DFT results

crystal; space group; system; method; remark; result
alpha-quartz silicon(IV) oxide; P3₂21; (C(Si)–Hᵢ) defect complex, charge +1, C1 symmetry, local vibrational mode: the 2nd highest of 6; HSE06 at r2SCAN's lattice; its lab check passed, but had no case like this; ν_harm 1576 1/cm
adsorbate-free Si(001)-(2x1); -; band of the Si-Si stretch of SiH3 bonded to Si (one mode per cell) at the reacting site after the step Si2H6(g) → Si2H5* + H* (at neighbouring atoms of two dimers in one row (bare Si and bare Ge)), cell covering 2.4 square nanometres; rev-vdW-DF2; the product may have lower forms; ν̃_harm 420 1/cm